the beta-CrRbCl₃ (110) surface (12.0 Å thick) was studied in LDA (remark: not the ground state), where its electron affinity equals 3.37 eV.
monoclinic NiPdSr₂As₄ [Pm, monoclinic] was studied in r²SCAN, where its electronic density of states near the Fermi level (within about 0.4 eV) equals 0.384 states/eV per atom.
Within GGA-PBEsol, a Co substitutional on Ti (Co_Ti) in orthorhombic TiScMgS₄ [Imma, orthorhombic] (1-in-4 replacement) is found to have an energy of substitution of 3.04 eV.
Within GGA-PBEsol, a neutral missing Cu atom (v_Cu) in monoclinic In₈Cu₄Ca [C2/m, monoclinic] (supercell size: 26 atoms, reference: pure elements) is found to have a defect formation enthalpy ΔH_f of -0.09 eV.